Calculated properties

Q: What does HSE06@PBE give for an isolated sheet of ZrNCl?
A: The E_vac − E_VBM is 7.10 eV.